DFT results

1. Mg2Zn2Mo5N9 (R3m): PBEsol, quasi-harmonic to first order mean linear thermal expansion at 300 K by PBEsol 5.7 10⁻⁶/K, mean linear thermal expansion from 300 to 1000 K by PBEsol 7.2 10⁻⁶/K, mean Grüneisen parameter at 300 K by PBEsol 1.50, thermal pressure coefficient at 300 K by PBEsol 4.44 MPa/K
2. ScV2Ga4 (I4/mmm, No. 139): r2SCAN highest vibration at Γ, without the longitudinal shift 305 cm⁻¹, lowest optical vibration 113 cm⁻¹, frequency of Sc in step with its own copies 200 cm⁻¹
3. Pb2Pt3Se6 (P3m1, No. 156): HSE06 formation energy -0.47 eV/atom
4. CaMgGe (Pnma, No. 62): r2SCAN volume 23.1 Å³/atom
5. La2In2Te (P6_3/mmc, No. 194): r2SCAN+rVV10 calculated band gap 0.00 eV
6. SrRuPdAs2 (I-4m2): r2SCAN formation energy -0.72 eV/atom
7. potassium iodide (Cmcm, No. 63): r2SCAN+rVV10 density 3.42 g/cm³, energy above competing phases 36 meV/atom, cohesive energy 2.85 eV/atom; vs observed: KI (Fm-3m): density 3.1257 g/cm³, cohesive energy 125.1 kcal/mol
8. K2NaBa2Bi3 (I-42m): r2SCAN+rVV10 formation energy -0.77 eV/atom